Calculated properties

BBB(ads) → B2(ads) + B(ads) on the Mo(321) surface by optB88-vdW//rev-vdW-DF2 (remark: not checked against measurements) -> reaction energy for separately adsorbed reactants and products 0.60 eV
the reaction HCN* → CH* + N* on Al-terminated γ-TiAl(110) by RPBE//rev-vdW-DF2 -> activation energy (E_a) relative to the adsorbed reactant state 0.61 eV, apparent activation energy relative to the gas-phase reactant -1.04 eV
a-SiO2 with OH:Si = 1:6 (Si36O75H6 cell), reaction Si-OH + H2 → Si-H + H2O of one molecule with one Si-OH bond, lowest value found among bonds of this type by r2SCAN on r2SCAN+rVV10 geometries (remark: barely checked against measurements; the glass is a bond-switching model; probably about 0.2 eV too low, to judge by coupled cluster on molecules) -> barrier height ΔE‡ relative to the infinitely separated molecule and glass 2.28 eV
step in which adsorbed Nb(CH3)3Cl2 and adsorbed SiH3 react to give adsorbed Nb(CH3)3Cl and adsorbed SiH3Cl on Si-terminated NbSi2(10-12) by rev-vdW-DF2 (remark: this method missed its lab check; the barrier may be too low, as DFT didn't follow the whole path) -> activation barrier with respect to the separately adsorbed reactants 1.00 eV
a-HfO2 with a surface OH coverage of 6.7 per nm², reaction [C4H9S]* + MoO2Cl2 → Cl* + [C4H9S]MoO2Cl at a full inhibitor layer of butanethiol (bound by BuSH + OH* → C4H9S* + H2O; 3.3 per nm²), 1.19 nm² supercell, gas pressure 10 Pa by transition-state theory on HSE06-D3(BJ)//r2SCAN+rVV10 (remark: not checked against measurements; from a constrained structure, not a true saddle; in the adsorbed product the ligand only bridges to the surface; one patch of a glass that a learned potential made; the constraint may raise the top; the products lie above the transition state; the separated products may be too high; with estimated vibrations) -> common logarithm of the net per-site reaction rate in s⁻¹ at 250 °C, competition from other reactions ignored 4.2, common logarithm of the net per-site reaction rate in s⁻¹ at 400 °C, competition from other reactions ignored 3.9, common logarithm of the net per-site reaction rate in s⁻¹ at 550 °C, competition from other reactions ignored 3.4
the reaction Ir(MeCp)(cod)* + O* → Ir(cyclo[C(CH2)CHCHCHCH])(cod)* + OH* on Ir(111), cod: 1,5-cyclooctadiene by harmonic transition-state theory on optB88-vdW//rev-vdW-DF2 (remark: the same calculation in rev-vdW-DF2 missed its lab check on barriers) -> log10 of the forward rate constant in s⁻¹ at 200 °C, per site at unit coverages 0.8, log10 of the forward rate constant in s⁻¹ at 300 °C, per site at unit coverages 2.8, log10 of the forward rate constant in s⁻¹ at 400 °C, per site at unit coverages 4.3, log10 of the reverse rate constant in s⁻¹ at 300 °C, per site at unit coverages -16.3
dissociative (e,2e) ionization of gas-phase GaCl(AsH3) to AsH3⁺ and neutral GaCl by ωB97M-V//ωB97X-D3(BJ) (remark: not checked against measurements) -> thermodynamic threshold energy at 0 K 9.81 eV
glassy InGaZnO4, Ga atom (bonded to 4 O; 3.66 Å from the defect) at an O vacancy holding one H (charge +1; as H on metal; the missing O was bonded to 1 In and 3 Zn; nearest metals Zn at 1.8 Å, Zn at 2.0 Å, In at 2.2 Å, Zn at 2.6 Å and Ga at 3.3 Å) by r²SCAN (remark: such values missed their lab check; a learned potential made the glass) -> ⁷¹Ga quadrupolar coupling constant C_Q 11.3 MHz, EFG asymmetry parameter η 0.20
N on O's site in amorphous In-Ga-Zn oxide (In:Ga:Zn = 5:1:3), at an O site originally bonded to Ga at 1.85 Å, Zn at 1.94 Å, Zn at 1.95 Å by HSE (remark: a learned potential made the glass; not checked against measurements, and a related check on crystals missed; one site in one model) -> trap level E_t − E_v (+/-) 1.48 eV
aluminum and niobium co-doped tetragonal-phase HfO2 (P42/nmc), at 6.25% and 6.25% of cation sites, respectively, coherent with the (001) plane of the polar phase at 0% biaxial strain, in its own most stable orientation, one SQS supercell (Hf28Al2Nb2O64) by r²SCAN (remark: not checked against measurements; the tetragonal cell is distorted, and is tetragonal only on average) -> pseudocubic short-axis length 4.991 Å, second-longest pseudocubic lattice parameter 5.096 Å, longest cell edge in the pseudocubic setting 5.257 Å
a-SiO2 with a surface OH coverage of 4.1 per nm², reaction [C7H17NO2Si]H* + HfCl4 → [C7H17NO2Si]HfCl3* + HCl at a full inhibitor layer of (3-aminopropyl)triethoxysilane (bound by APTES + H* → SiC7H18NO2* + C2H6O; 1.4 per nm²), 1.45 nm² supercell, gas pressure 10 Pa by transition-state theory on rev-vdW-DF2//r2SCAN+rVV10 (remark: not checked against measurements; from a constrained structure, not a true saddle; one patch of a glass that a learned potential made; the products lie above the transition state; the slab has a lower form; with estimated vibrations) -> log10 of the rate constant from the adsorbed state in s⁻¹ at 250 °C 4.3
second transition state in the aqueous cleavage of the B-N bond of B(NH2)(OH)-NHB(NH2)2 (a cluster model of boron nitride) by OH⁻, 3 further explicit waters, etchant at 1 mol/L, associative path; at this point: H transfer by B3LYP-D4/C-PCM -> internuclear distance of the scissile B–N bond to the leaving group 1.601 Å, imag. freq. (abs. value) 978 cm-1